In₃B₂AsSb₄ in R3m, rhombohedral / DFT-PBEsol / density of states within about 0.2 eV of the Fermi energy 0.148 states/eV per atom / shear modulus (VRH average) 25.37 GPa / Young's modulus (Voigt–Reuss–Hill average) 66.13 GPa / stiffness matrix element C11 84.07 GPa / stiffness matrix element C12 33.86 GPa / stiffness matrix element C13 38.28 GPa
MgHg₂ZnTe₄ in R3m, rhombohedral / DFT (LDA) / theoretical smallest direct gap 0.313 eV
CoNi₃ in R3̄m, rhombohedral, (0001)-plane biaxial strain: +1.6% / DFT-r2SCAN / magnetic moment 1.00 μB/atom; vs experiment: unstrained Co0.25Ni0.75 (alloy, fcc, Fm-3m): saturation moment per atom 0.876 μB (298 K)
Ag2CuIn in I4/mmm, on the lattice of Pd2CuIn / r2SCAN+rVV10 / density of states within about 0.2 eV of the Fermi energy 0.239 states/eV per atom / mean carrier speed at the Fermi energy 14.44 10⁵ m/s